DFT results

Task: estimate the PBEsol on HSE06 geometries result for a defect pair of a Ba atom occupying a Hf lattice site and a Ti atom occupying a Hf lattice site in baddeleyite-type HfO2 (charge -3, spin 1/2, about C1 symmetry, nucleus: Ti with 6 O at 1.83 to 2.24 Å, part of the defect and with the most spin) (remark: not checked against measurements; the sign means little, as η is near 1).
Answer: CQ(⁴⁷Ti) 16.2 MHz

Q: What does PBEsol on rescaled r2SCAN geometries give for a freestanding 0.8 nm thick membrane with (100) surface orientation, made of CuAl2 (I4/mcm, #140) (8-layer slab, Al-terminated on both sides, outermost Al–Al interlayer spacing 1.09 Å before relaxation, ordered Cl adlayer on the top surface at 3.5 atoms/nm², transport along [001] at 300 K) (remark: not checked against measurements)?
A: The ballistic Landauer conductance per width is 8.36 G₀/nm, the area-normalized ballistic conductance is 0.809 ×10¹⁵ S/m², the ratio of ballistic conductance per cross-sectional area to that of the bulk is 0.707, the conductivity relative to bulk at the same constant relaxation time is 0.559 and the fraction of the adsorbate-free film's ballistic conductance along the same lattice direction is 0.948.

Task: estimate the optB88-vdW//rev-vdW-DF2 result for the reaction Ru(CH3CH(CH2)CH3)Cl3* → Ru(CH3C(CH2)CH3)Cl3* + H* on Al/Ru-terminated RuAl(110) (remark: the same calculation in rev-vdW-DF2 missed its lab check; close to its periodic image, so may depend on the cell's size).
Answer: forward barrier Ea,fwd, referenced to the adsorbed reactant 0.69 eV

Q: What does r2SCAN+rVV10 give for a rearranged form of hydroxylated tetragonal SrTiO3(001), SrO-ended, with OH that bridge two Sr and lattice OH, after replacing 6.6 OH per nm² by Br (1.21 nm² cell) (remark: a rebuilt layer, which a real surface needn't reach)?
A: The mean q_Bader(Sr) before modification, lifted surface Sr bonded to 4 added Br atoms is 1.63 e, the mean Bader charge after the modification, lifted surface Sr bonded to 4 Br of the added atoms is 1.59 e, the mean intact Sr–O back-bond length prior to modification for a raised surface Sr atom that binds 4 added Br is 2.569 Å and the mean d(Sr–O) of intact back bonds after modification (lifted surface Sr bearing 4 added Br) is 2.629 Å.

Task: estimate the DFT (r2SCAN) result for one F atom captured by the Si monovacancy in WSi2 (I4/mmm, #139) (F neighboring 1 W and 4 Si, vacancy creation included, reference states: F2(g) for added F, elemental silicon for removed Si) (remark: not checked against measurements; vacancy energies converge slowly with the cell's size in this crystal).
Answer: heat of solution without zero-point correction 0.49 eV and ZPE-corrected solution energy 0.51 eV

Task: estimate the rev-vdW-DF2 result for the band of the antisymmetric Mo-O stretch of O bonded to Mo (one mode per cell) at the reacting site after the step O-H* + MoO2Cl2 → O-MoO2Cl* + HCl on GaAs(110) fully covered with Ga–OH and As–H groups (one adsorbate per top-layer Ga or As) (1.4 nm² supercell) (remark: not checked against measurements; the product may have lower forms).
Answer: per-cell infrared absorption intensity for light polarized normal to the surface 0.8 km/mol

Task: estimate the DFT (r2SCAN) result for an Au atom occupying a Cd lattice site in CdTe (M_tot = 1 μ_B at q = 0, M_tot = 0 μ_B at q = -1) (remark: such barriers missed their lab check, and real ones can be far lower).
Answer: classical electron capture barrier at charge 0 from the configuration coordinate diagram 1.05 eV, Marcus-theory energy barrier to electron capture, initial charge 0 1.69 eV and Marcus activation energy for hole capture by the defect in charge state -1 0.07 eV

Task: estimate the HSE06-D3(BJ)//r2SCAN+rVV10 result for the reaction O-H* + SiH2Me2 → O-SiHMe2* + H2 (first ligand exchange) on low-cristobalite SiO2(101) carrying 4.9 single (Q³) SiOH groups per 100 Å² (1.63 nm² surface cell) (remark: r2SCAN+rVV10 missed its lab check on barriers).
Answer: activation energy from the adsorbed state 1.68 eV, energy of the transition state with respect to the infinitely separated reactants 1.23 eV, E(TS) − E(adsorbed products) 2.50 eV and effective barrier with desorption included (largest climb from any state to a later one along the reaction path) 1.68 eV

Task: estimate the r2SCAN+rVV10 result for C2H6 adsorption on GaN(0001) covered by NH2 on 0.75 and NH3 on 0.25 of the top Ga atoms (undissociated, 0.95 molecules/nm²) (remark: the slab has an unscreened polarization field).
Answer: net QTAIM charge of the adsorbate -0.01 e and shift in the local vacuum level above the surface upon adsorption 0.00 eV

Task: estimate the BEEF-vdW on rev-vdW-DF2 geometries result for an ordered monolayer of the alkyne C14H26 (R-C≡CH → RCC* + ½ H2, R = dodecyl) on unmodified rhodium (111) (1-molecule cell, 4.02 molecules/nm²) (remark: this kind of calculation missed its lab check; such changes were mostly too negative).
Answer: work function change upon coating -1.34 eV

Task: estimate the hybrid DFT (HSE06) result for an O vacancy near the interface of SiO2 on Si0.75Ge0.25(110) strained to Si (4.3 Å into the amorphous SiO2 from interface 1, at a site bonded to 2 Si) (remark: one site in one model; one charge is only metastable; this method missed its lab check).
Answer: thermodynamic charge transition level ε(+2/+1) referenced to the Si0.75Ge0.25 valence band maximum -0.54 eV, trap depth below the Si0.75Ge0.25 conduction band edge, +2/+1 transition 1.44 eV, +2/+1 trap level above the valence band edge of amorphous SiO2 3.28 eV, E_CBM(a-SiO2) − ε(+2/+1) 4.20 eV, thermodynamic charge transition level ε(+2/0) referenced to the Si0.75Ge0.25 valence band maximum -1.60 eV and trap depth below the Si0.75Ge0.25 conduction band edge, +2/0 transition 2.50 eV

Task: estimate the r2SCAN ΔSCF on r2SCAN+rVV10 geometries result for an Al atom (in C3H7AlO; bonded to O, and to 3 O of the surface) of the adsorbed product of the step O-H* + O-AlMe(OiPr)* → (O)2Al(OiPr)* + CH4 (earlier: AlMe2(OiPr) monomer binds at O-H and loses Me as CH4) on non-crystalline InGaZnO4 carrying 6.9 OH per nm² of surface (surface coverage 0.86 nm⁻²) (remark: not checked against measurements; one small patch, and a learned potential made the glass; the surface is metastable, as it has a lower form; the product may have lower forms).
Answer: Al 2p3/2 CLS (ref. Al bonded to O and 2 C in gas-phase DMAI) -0.44 eV, initial-state part of the Al 2p3/2 shift (relative to Al bonded to O and 2 C in gaseous AlMe2(OiPr)) 0.66 eV and Al 2p3/2 CLS, final-state (screening) term, relative to Al bonded to O and 2 C in gaseous AlMe2(OiPr) -1.10 eV

Task: estimate the DFT (r2SCAN) result for an O atom (bonded to 1 In and 2 Ga; 2.88 Å from the defect) at interstitial H (charge -1; as a hydroxyl; nearest metals In at 2.5 Å, In at 2.5 Å, In at 2.6 Å, In at 2.8 Å and Ga at 3.0 Å) in amorphous In-Ga oxide (In:Ga = 1:1) (remark: not checked against measurements; a learned potential made the glass; metals trap two of the electrons, and in HSE06 such forms are almost never as stable as charge +1; includes a lasting rearrangement of the glass; without the cell's charged background, about 0.2 eV higher per unit of positive charge; with the core hole its sign may differ).
Answer: ΔEB(O 1s, initial state) with respect to the pristine-film O average -0.32 eV and initial-state ΔBE(O 1s) vs. the same atom without the defect -0.29 eV

Q: What does DD-PBE0 on HSE06 geometries give for a defect pair of a Na atom occupying a Zn lattice site and a S atom occupying an O lattice site in ZnO (charge 0, spin 1/2, about C3v symmetry, nucleus: O with 3 Zn at 1.91 to 1.94 Å and 1 Na at 2.13 Å, 3.44 Å from the atom with the most spin, mean of 3 alike) (remark: this charge is never the stable one)?
A: The Fermi contact hyperfine coupling a_iso of ¹⁷O is -4.90 MHz, the electron–nuclear dipolar coupling constant T for ¹⁷O (A∥ = A_iso + 2T) is -6.62 MHz, the electric quadrupole interaction constant eQV_zz/h of O-17 is 3.72 MHz and the spin-up minus spin-down electron count in the atom's Voronoi cell is 0.039 electrons.

Q: What does transition-state theory with Eckart tunneling on r2SCAN-D4//ωB97X-D3(BJ) give for the gas-phase protolysis Ni(EtCp)2 + N2H4 → Ni(NH2NH)(EtCp) + EtCpH (EtCpH: 1-ethylcyclopentadiene) (remark: the same calculation in ωB97M-V missed its lab check on rates; needs a change of spin, so may be far slower)?
A: The log10 of the triplet-channel high-pressure limiting rate coefficient in cm³ molecule⁻¹ s⁻¹ at 100 °C is -30.0, the log10 of the triplet-channel high-pressure limiting rate coefficient in cm³ molecule⁻¹ s⁻¹ at 200 °C is -26.8, the log10 of the triplet-channel high-pressure limiting rate coefficient in cm³ molecule⁻¹ s⁻¹ at 300 °C is -24.7 and the log10 of the triplet-channel high-pressure limiting rate coefficient in cm³ molecule⁻¹ s⁻¹ at 400 °C is -23.1.

Q: What does hybrid DFT (HSE06) give for a defect pair of a Ti atom occupying a Si lattice site and a vacant N site in beta-Si3N4 (3-coordinate N site, mean N–Si bond length 1.73 Å, spin-only moments 1 μB (charge 0) and 0 μB (charge -1)) (remark: such energies were too low in their lab check)?
A: The vertical luminescence energy for conduction-band electron capture, initial defect charge 0 is 2.04 eV, the vertical defect-to-conduction-band transition energy, initial charge -1 is 3.78 eV, the vertical emission energy for radiative capture of a hole by the defect in charge state -1 is 1.99 eV and the vertical optical transition energy for hole ionization at q = 0 is 3.72 eV.

Q: What does hybrid DFT (HSE06) give for a defect pair of a Ca atom occupying a Ga lattice site and a Ti atom occupying a Ga lattice site in β-Ga2O3 (minimum-energy configuration at every charge state) (remark: the supercell may bias an open shell's anisotropy; it may have changed its form; not checked against measurements)?
A: The defect level E(+1/0) − Ev, (001) biaxial strain of -2% is 0.513 eV.

Task: estimate the ωB97M-V/C-PCM//B3LYP-D4 result for the aqueous oxidation of the Si-P bond of Si(OH)3-PH2 (a cluster model of phosphorus-doped silicon) by peracetic acid (3 extra explicit H2O, [etchant] = 1 M, multistep oxidation, not the lowest path found) (remark: this method missed its lab check).
Answer: Gibbs free energy barrier at 25 °C (largest rise from the reactants or any preceding minimum) 90.9 kJ mol⁻¹

Q: What does r2SCAN+rVV10 give for a wurtzite Al0.67Sc0.33N(0001) film sandwiched between Ti-terminated TiN(111) electrodes under short-circuit conditions (8 cation planes thick, ordered alloy with zigzag chains of the rarer cation, rock-salt TiN strained to fit the film, abrupt single-domain model, polarized from bottom to top, with one N vacancy in the layer of cation plane 6 from the bottom, one per 55 Å², neutral cell, planes counted from the interface that the polarization points away from) (remark: not checked against measurements; the electrode is strained by up to 5.6%)?
A: The average Bader charge of the cations in cation plane 7 is 2.22 e and the average Bader charge of the cations in cation plane 8 is 1.69 e.

Task: estimate the HSE06 on r2SCAN geometries result for a Ga atom (bonded to 4 O; 3.70 Å from the defect) at two interstitial H from a split H2 (charge 0; as one H on metal and a hydroxyl; the metals nearest to either H are Ga at 1.6 Å, Ga at 2.4 Å, Ga at 2.5 Å, Zn at 2.8 Å and Ga at 3.0 Å) in amorphous Ga-Zn oxide (Ga:Zn = 5:1) (remark: such values missed their lab check; a learned potential made the glass).
Answer: ⁷¹Ga NMR quadrupolar coupling parameter C_Q 24.8 MHz

Task: estimate the PBE0-D3(BJ)/SMD//B3LYP-D4 result for the aqueous cleavage of the Ge-Ge bond of GeH2(GeH3)-GeH3 (a cluster model of germanium) by OH⁻ (no further explicit waters, etchant at 1 mol/L, associative path) (remark: this method missed its lab check; with so few waters the barrier may be far off; ωB97M-V's barriers for Ge and SiGe are far above those from measured etch rates).
Answer: Gibbs free energy barrier at 25 °C (largest rise from the reactants or any preceding minimum) 66.1 kJ mol⁻¹ and log10(k_Eyring/s⁻¹) per bond at 25 °C with 1 mol/L etchant 1.2

Q: What does HSE06 (partly with r2SCAN force constants) + T-matrix and Boltzmann transport give for Y on In's site in wurtzite InN (P63mc) (neutral, averaged over directions) (remark: the same calculation in r2SCAN missed its lab check)?
A: The n_defect for a 10% reduction in κL at 300 K is 2.4e+19 cm⁻³ and the n_defect for a 50% reduction in κL at 300 K is 3.7e+20 cm⁻³.

Task: estimate the LAK on r2SCAN geometries result for Ge (Fd-3m) with Zn on 1.56% of the Ge sites (6.8×10²⁰ cm⁻³) (periodic array of neutral dopants, at the undoped r2SCAN lattice, no spin-orbit coupling, conduction band edge taken at L) (remark: not checked against measurements).
Answer: Fermi level penetration into the valence band (rigid bands of the pure host, same hole density) 0.486 eV and rigid-band density of states at the Fermi level of the undoped host at the same hole concentration 4.9e+21 per eV per cm³

Q: What does r2SCAN-D4//ωB97X-D3(BJ) give for the gas-phase oxidative addition CuCp + SiH2Cl2 → Cu(SiH2Cl)CpCl (remark: the same calculation in ωB97M-V missed its lab check on transition metals' reaction enthalpies; a species has a lower, rearranged form; the bond is only partly broken in the product)?
A: The enthalpy change of the reaction at 298 K is -103.0 kJ mol⁻¹.